AM05 predicts that AuIn4AlTe8 (P-42m, no. 111) (remark: doubtful: it includes the strain energy of another functional's geometry) has a ΔE_f of -0.27 eV per atom.
DFT (PBEsol) gives PtGe2 (platinum digermanide) (Fm-3m, no. 225) an incompressibility of 132 GPa.
DFT (PBEsol) gives Ca2SSe (R-3m) a lowest zone-centre optic mode frequency (negative when imaginary) of 149.7 cm^-1, a ⟨ε_∞⟩ of 5.546, a κ_l,avg (300 K) of 9.800 W/m·K, an in-plane (⊥ c) lattice thermal conductivity at 300 K of 9.895 W/m·K, a κ_L along the c axis at 300 K of 9.611 W/m·K and a mean phonon thermal conductivity κ_ph at 300 K, excluding phonon-isotope scattering of 10.38 W/m·K.
hybrid DFT (HSE06) gives Zr5TaIr2 (P-4m2, no. 115) (constrained to the Ti5TaIr2 lattice) an electronic density of states near the Fermi level (within about 0.2 eV) of 0.721 states/eV per atom.